Calculated properties

chlorinated monoclinic HfO$_{2}$($\bar{1}$11) surface holding 6.9 bridging and 2.3 terminal Cl per nm², F atom (bonded to 2 Hf of the surface) of reacted HF (split into F (on Hf) and H (on Cl)), coverage = 0.76/nm2 by r2SCAN+rVV10 (remark: other products may be lower) -> shortest bond length F-Hf (to the surface) 2.10 Å, longest bond length F-Hf (to the surface) 2.20 Å, height above the adsorbate-free surface's top heavy atom -1.2 Å
a free-standing (10-10) film of 6 cation layers cut from wurtzite (P63mc) ZnO, 2×1 cell, bare, doped with 1 Mg for Zn per 34 Å² cell, dopants in the second cation layer by r2SCAN+rVV10 (remark: not checked against measurements; the k-mesh can miss a band edge) -> ionisation energy (face near the dopants) 5.92 eV, ionisation energy (far face) 5.92 eV, electron affinity (face near the dopants) 4.76 eV, electron affinity (far face) 4.76 eV, computed band gap (counting any surface states) 1.16 eV
rutile TiO$_{2}$ in P4$_{2}$/mnm, Co-on-Ti substitution (Co$_\text{Ti}$), μ$_{tot}$(q = +1) = 2 μB, μ$_{tot}$(q = 0) = 1 μB by HISS (remark: one charge is never the lowest (negative U); the same atoms are lower as another defect; depends on the cell's size) -> mass-weighted displacement ΔQ between the charge states (+1/0) 4.11 amu^½ Å, largest displacement of an atom between the charge states (+1/0) 0.23 Å
amorphous InGaZnO_x (In/Ga/Zn molar ratio 1/4/1), O atom (bonded to 1 In, 2 Ga and 1 Zn; to 1 In, 1 Ga and 1 Zn without the defect; 3.44 Å from the defect) at an O vacancy holding one H (charge -1; as H on metal; the missing O was bonded to 2 Ga; nearest metals Ga at 1.9 Å, Ga at 2.3 Å, Zn at 2.6 Å, Ga at 2.9 Å and Zn at 3.0 Å) by LAK on r2SCAN geometries (remark: such values missed their lab check; a learned potential made the glass; metals trap two of the electrons, and in HSE06 such forms are almost never as stable as charge +1) -> quadrupole coupling C_Q of ¹⁷O 1.48 MHz
perovskite BaZrO3 with 6 Hf for Zr in 8 formula units, one quasi-random cell, stress-free, space group P4/mmm by r2SCAN+rVV10 (remark: not checked against measurements) -> mean bond length of Ba 2.950 Å, shortest bond of Ba 2.945 Å, effective coordination number of Ba 12.0, largest displacement of Ba from its ideal site 0.01 Å, mean bond length of Hf 2.084 Å, shortest bond of Hf 2.076 Å
gas-phase silylation Co(Me-amd)2 + SiH4 → Co(Me-amd)(SiH3) + HMe-amd, HMe-amd: N,N'-dimethylacetamidine, Me-amd: N,N'-dimethylacetamidinate by transition-state theory with Eckart tunneling on PW6B95-D3(BJ)//ωB97X-D3(BJ) (remark: not checked against measurements) -> log10 of the rate constant in cm³ molecule⁻¹ s⁻¹ (100 °C, high-pressure limit) -24.5, log10 of the rate constant in cm³ molecule⁻¹ s⁻¹ (200 °C, high-pressure limit) -21.9, log10 of the rate constant in cm³ molecule⁻¹ s⁻¹ (300 °C, high-pressure limit) -20.2, log10 of the rate constant in cm³ molecule⁻¹ s⁻¹ (400 °C, high-pressure limit) -19.0
Al-Ta co-doped m-ZrO$_{2}$ (P21/c), 6.25 cat% Al and 6.25 cat% Ta, polar-phase (001) in-plane lattice, ε$_{∥}$ = 0%, this phase in its lowest-energy epitaxial orientation, single quasirandom Zr$_{28}$Al$_{2}$Ta$_{2}$O$_{64}$ supercell by DFT (PBEsol) (remark: not checked against measurements) -> energy relative to the polar Pca21 film -37.1 meV per formula unit
gallium zinc oxide (amorphous, 1 Ga per 1 Zn), O atom (bonded to 2 Ga and 1 Zn; 3.75 Å from the defect) at an O vacancy holding one H (charge +1; as H on metal; the missing O was bonded to 2 Ga and 1 Zn; nearest metals Ga at 1.8 Å, Ga at 1.9 Å, Zn at 2.6 Å, Zn at 2.9 Å and Ga at 3.3 Å) by HSE06 on r2SCAN geometries (remark: such values missed their lab check; a learned potential made the glass) -> quadrupole coupling C_Q of ¹⁷O 5.82 MHz
MgO in Fm-3m, Ga on Mg's site next to interstitial H, charge 0, atom: Ga with 1 H at 1.46 Å and 3 O at 1.93 Å, part of the defect by DFT (r2SCAN) -> Bader charge of Ga (ground state) 1.62 e
S on Cu sites at the Σ9 (221)[1$\bar{1}$0] STGB in fcc Cu, areal density of 1 S per 0.39 nm² of interface, extension normal to the interface at 0 K, in-plane cell vectors frozen, 80-site bicrystal, minimum width 5.1 Å, interfaces 12 Å apart, strain relative to the S-free bicrystal length, tensile stress positive by DFT (PBEsol) -> normal stress (at 0% strain) -0.3 GPa, normal stress (at 3% strain) 5.2 GPa, normal stress (at 6% strain) 9.5 GPa, normal stress (at 9% strain) 12.5 GPa, normal stress (at 10.5% strain) 13.2 GPa, normal stress (at 11.25% strain) 13.4 GPa
amorphous SiO2 with 4.1 OH per nm², band of the O-H stretch of hydrogen-bonded OH bonded to Si (the 2nd highest in wavenumber of 3 such; one mode per cell) at the reacting site after the step O-H* + SiMe3(NEt2) → O-SiMe2(NEt2)* + CH4, 1.5 nm² cell by rev-vdW-DF2 (remark: one small patch, and a learned potential made the glass; the product may have lower forms) -> mean length of the stretching bonds 0.995 Å
C diffusion along the coincidence interface of Cu(111) with Ti-terminated TiN(111), matched at 4:3 surface cells, rotated by 30°, TiN strained by -2.4% and -2.4% by DFT (r2SCAN) (remark: this method missed its lab check; an idealized interface) -> segregation energy from its most stable site in bulk Cu (negative if bound) -2.34 eV
thermal ALD of Mo on Mo(111) from Mo(PhEt)2, then O3, then H2, doses: 10 Pa for 2 s then 100 Pa for 10 s then 100 Pa for 10 s, with 5 s purges, PhEt: ethylbenzene by a mean-field microkinetic model on r2SCAN+rVV10//rev-vdW-DF2 (worse than guessing on published processes) (remark: this model missed its lab check; the precursor already loosens a ligand as it lands; the model has no sink for the precursor's carbon, so any that stays limits growth; saturation is unsure, as dense layers rebuild the surface; self-limited growth; growth that counts as self-limited may still rise with the dose) -> net Mo growth per cycle (400 °C) 13 atoms/nm²
hydroxylated α-Al$_{2}$O$_{3}$(0001) termination with 15.3 μ-OH/nm², C atom (in a molecule with no bond to the surface; bonded to 2 H, C and Ru; one of 2 alike) of intact adsorbed (2,4-dimethylpentadienyl)(ethylcyclopentadienyl)ruthenium, coverage = 0.73/nm2 by r2SCAN ΔSCF on r2SCAN+rVV10 geometries (remark: not checked against measurements) -> core-level C 1s binding-energy shift (relative to C bonded to 2 H, C and Ru in gaseous Ru(EtCp)(dmpd)) -1.03 eV, initial-state part of the C 1s shift (relative to C bonded to 2 H, C and Ru in gaseous Ru(EtCp)(dmpd)) -0.25 eV, final-state (screening) part of the C 1s shift (relative to C bonded to 2 H, C and Ru in gaseous Ru(EtCp)(dmpd)) -0.78 eV
diamond-cubic Ge, substitutional Mn (Mn$_\text{Ge}$), at the measured lattice, charge -1, spin 2, about Cs symmetry, nucleus: Ge with 3 Ge at 2.42 to 2.46 Å and 1 Mn at 2.46 Å, 2.46 Å from the atom with the most spin, mean of 2 alike by hybrid DFT (HSE06) -> net spin on the atom (in its Voronoi cell) -0.046 electrons, net s spin on the atom (in its PAW sphere) -0.009 electrons, net p spin on the atom (in its PAW sphere) -0.054 electrons, net d spin on the atom (in its PAW sphere) 0.007 electrons
interstitial O in a stack of amorphous HfO2 and amorphous SiO2 between TiN(001) electrodes with 1.7 more O per nm², 9.4 Å from the electrode's outer plane at interface 1 (with the amorphous HfO2) and 2.8 Å from the boundary between the oxides, in the amorphous HfO2, 8.6×10¹³ per cm² by LAK (remark: one site in one model; includes another atom's leaving its site; the charge is unsure) -> charge state at the electrode's Fermi level -2 e